Calculated properties

Formula; System; Functional; Remark; Result
the reaction Rh(MeCp)(chd)* + H* → Rh(chd)* + MeCpH* on Rh(111) precovered with 10.2 H per nm²; 1.57 nm² cell, MeCpH: 1-methylcyclopentadiene, chd: 1,3-cyclohexadiene; harmonic transition-state theory on RPBE//rev-vdW-DF2; "the path may rise further; the barrier may be too low, as DFT didn't follow the whole path; only an estimate, as no saddle converged; may be too fast, as any rise to the separated fragments isn't counted"; "200 °C forward rate constant per site at unit coverages, log10(k/s⁻¹) 5.4; 300 °C forward rate constant per site at unit coverages, log10(k/s⁻¹) 6.6; 400 °C forward rate constant per site at unit coverages, log10(k/s⁻¹) 7.5"
reaction Al(CH3)2Cl* → Al(CH3)Cl* + CH3* on the Al/Sc termination of Al3Sc(111) precovered by acac at 2.5 per nm²; 2.03 nm² cell, acac: acetylacetonate; harmonic transition-state theory on r²SCAN+rVV10//rev-vdW-DF2; "the same calculation in rev-vdW-DF2 missed its lab check on clean surfaces' barriers; the barrier may be too high, as the path starts above the reactants' lowest state; may be too fast, as any rise to the separated fragments isn't counted"; "log10(kf/s⁻¹) at 200 °C -0.1; log10(kf/s⁻¹) at 300 °C 2.1; log10(kf/s⁻¹) at 400 °C 3.7; decadic logarithm of the reactive sticking coefficient at 300 °C in the absence of blocking by the layer -5.4"
Si2Cl6(ads) → SiCl2SiCl3(ads) + Cl(ads) on Si-terminated CoSi2(111), CH2CHCH2-precovered at 5.4 nm⁻²; in-plane cell area 1.12 nm²; harmonic transition-state theory on RPBE//rev-vdW-DF2; "the surface itself rearranges; the barrier may be too high, as the path starts above the reactants' lowest state; the layer rearranges into a higher form than its reference, and a lower one may exist; the barrier may be too low, as DFT didn't follow the whole path; may be too fast, as any rise to the separated fragments isn't counted; the reactant is unbound in this method, so this means little"; "log10(kf/s⁻¹) at 200 °C -4.4; log10(kf/s⁻¹) at 300 °C -1.4; log10(kf/s⁻¹) at 400 °C 0.8"
reaction Ni(tmeda)Cl2* + O* → Ni(CH3N(CH3)CH2CHN(CH3)CH3)Cl2* + OH* on Ni(111); tmeda: tetramethylethylenediamine; harmonic transition-state theory on r²SCAN+rVV10//rev-vdW-DF2; "the same calculation in rev-vdW-DF2 missed its lab check on barriers; the barrier may be far too high, as the path may not begin at the reactant's lowest pose; only an estimate, as no saddle converged"; "200 °C forward rate constant per site at unit coverages, log10(k/s⁻¹) -6.9; 300 °C forward rate constant per site at unit coverages, log10(k/s⁻¹) -3.5; 400 °C forward rate constant per site at unit coverages, log10(k/s⁻¹) -1.1; log₁₀(k_−1/s⁻¹), reverse step, per site with θ = 1 for each reacting adsorbate, T = 300 °C -9.2"
the reaction HCOOH* → HCO* + OH* on Ru(0001) precovered with 5.9 Cl per nm²; 1.02 nm² cell; harmonic transition-state theory on RPBE//rev-vdW-DF2; the barrier may be too high, as the path starts above the reactants' lowest state; "log10(kf/s⁻¹) at 200 °C -0.4; log10(kf/s⁻¹) at 300 °C 1.8; log10(kf/s⁻¹) at 400 °C 3.3; log₁₀(k_−1/s⁻¹), reverse step, per site with θ = 1 for each reacting adsorbate, T = 300 °C 5.5"
the reaction SiCl3OCH(CH2N(CH3)2)(CH3)* → dmap* + SiCl3* on Ni/Si-terminated NiSi(010) (axes b < a < c); dmap: 1-dimethylamino-2-propoxide; harmonic transition-state theory on RPBE//rev-vdW-DF2; "the surface itself rearranges; it probably has a faster way to split; may include a sideways shift of the top layer, which this method favours; only an estimate, as no saddle converged"; "log10(kf/s⁻¹) at 200 °C -2.7; log10(kf/s⁻¹) at 300 °C -0.1; log10(kf/s⁻¹) at 400 °C 1.7; log₁₀(k_−1/s⁻¹), reverse step, per site with θ = 1 for each reacting adsorbate, T = 300 °C -1.5"
surface decomposition of CH3C(CH3)CH3* to CH3C(CH2)CH3* + H* on the Al termination of NiAl(100); -; harmonic transition-state theory on r²SCAN+rVV10//rev-vdW-DF2; the same calculation in rev-vdW-DF2 missed its lab check on barriers; "log10(kf/s⁻¹) at 200 °C 2.5; log10(kf/s⁻¹) at 300 °C 4.2; log10(kf/s⁻¹) at 400 °C 5.5; log₁₀(k_−1/s⁻¹), reverse step, per site with θ = 1 for each reacting adsorbate, T = 300 °C -0.7"
I loss from SiH2I2* to give SiH2I* and I* on the Si-terminated (10-12) facet of NbSi2 already carrying 16.3 F adatoms per nm²; in-plane cell area 1.53 nm²; harmonic transition-state theory on optB88-vdW//rev-vdW-DF2; "the same calculation in rev-vdW-DF2 missed its lab check on clean surfaces' barriers; the surface itself rearranges; it may split as it lands; the layer has a lower arrangement that the search missed; the layer rearranges into a higher form than its reference, and a lower one may exist; may include a further rebuilding of the surface; only an estimate, as no saddle converged"; "log10(kf/s⁻¹) at 200 °C -11.7; log10(kf/s⁻¹) at 300 °C -7.3; log10(kf/s⁻¹) at 400 °C -4.3"